Calculated properties

When X2-Y₂SiO₅ is calculated with r2SCAN meta-GGA, the rms vibrational amplitude of yttrium along a single axis at T = 298 K is 0.070 angstrom, the rms vibrational amplitude of silicon along a single axis at T = 298 K is 0.064 angstrom and the rms vibrational amplitude of oxygen along a single axis at T = 298 K is 0.088 angstrom.
When Cu₂SnF₈ in C2/m is calculated with r2SCAN meta-GGA, the rms vibrational amplitude of copper along a single axis at T = 298 K is 0.102 angstrom, the rms vibrational amplitude of tin along a single axis at T = 298 K is 0.093 angstrom and the rms vibrational amplitude of fluorine along a single axis at T = 298 K is 0.132 angstrom.
When Co₃Pt₅ in Cmmm is calculated with r2SCAN meta-GGA, the rms vibrational amplitude of cobalt along a single axis at T = 298 K is 0.074 angstrom and the rms vibrational amplitude of platinum along a single axis at T = 298 K is 0.062 angstrom.
When Co5Ge in Cmmm is calculated with r2SCAN meta-GGA, the rms vibrational amplitude of cobalt along a single axis at T = 298 K is 0.072 angstrom and the rms vibrational amplitude of germanium along a single axis at T = 298 K is 0.072 angstrom.
When CsPr₂Ag₃Te₅ in Cmcm is calculated with r2SCAN+rVV10, the rms vibrational amplitude of cesium along a single axis at T = 298 K is 0.140 angstrom, the rms vibrational amplitude of silver along a single axis at T = 298 K is 0.149 angstrom, the rms vibrational amplitude of praseodymium along a single axis at T = 298 K is 0.109 angstrom and the rms vibrational amplitude of tellurium along a single axis at T = 298 K is 0.110 angstrom.
When K₂ReI₆ in P2₁/c is calculated with r2SCAN+rVV10, the rms vibrational amplitude of potassium along a single axis at T = 298 K is 0.216 angstrom, the rms vibrational amplitude of rhenium along a single axis at T = 298 K is 0.148 angstrom and the rms vibrational amplitude of iodine along a single axis at T = 298 K is 0.178 angstrom.
We ran r2SCAN meta-GGA on NaAlSi3O8 in P-1 and found that its rms vibrational amplitude of sodium along a single axis at T = 298 K is 0.177 angstrom, its rms vibrational amplitude of aluminum along a single axis at T = 298 K is 0.080 angstrom, its rms vibrational amplitude of silicon along a single axis at T = 298 K is 0.077 angstrom and its rms vibrational amplitude of oxygen along a single axis at T = 298 K is 0.109 angstrom.
When Zn₂GeSiN₄ in I4̄ is calculated with r2SCAN meta-GGA, the rms vibrational amplitude of zinc along a single axis at T = 298 K is 0.068 angstrom, the rms vibrational amplitude of germanium along a single axis at T = 298 K is 0.053 angstrom, the rms vibrational amplitude of silicon along a single axis at T = 298 K is 0.053 angstrom and the rms vibrational amplitude of nitrogen along a single axis at T = 298 K is 0.061 angstrom.
We ran r2SCAN meta-GGA on CuMgVO₄ in Cmcm and found that its rms vibrational amplitude of copper along a single axis at T = 298 K is 0.148 angstrom, its rms vibrational amplitude of magnesium along a single axis at T = 298 K is 0.080 angstrom, its rms vibrational amplitude of vanadium along a single axis at T = 298 K is 0.067 angstrom and its rms vibrational amplitude of oxygen along a single axis at T = 298 K is 0.086 angstrom.
When CdZnTeSe in R3m is calculated with r2SCAN+rVV10, the rms vibrational amplitude of cadmium along a single axis at T = 298 K is 0.141 angstrom, the rms vibrational amplitude of zinc along a single axis at T = 298 K is 0.130 angstrom, the rms vibrational amplitude of tellurium along a single axis at T = 298 K is 0.113 angstrom and the rms vibrational amplitude of selenium along a single axis at T = 298 K is 0.121 angstrom.
We ran r2SCAN+rVV10 on BiSiTe₃ in P3̄1m and found that its rms vibrational amplitude of bismuth along a single axis at T = 298 K is 0.136 angstrom, its rms vibrational amplitude of silicon along a single axis at T = 298 K is 0.121 angstrom and its rms vibrational amplitude of tellurium along a single axis at T = 298 K is 0.129 angstrom.
We ran r2SCAN+rVV10 on BiAl2Te4 in P4/nnc and found that its rms vibrational amplitude of bismuth along a single axis at T = 298 K is 0.128 angstrom, its rms vibrational amplitude of aluminum along a single axis at T = 298 K is 0.119 angstrom and its rms vibrational amplitude of tellurium along a single axis at T = 298 K is 0.119 angstrom.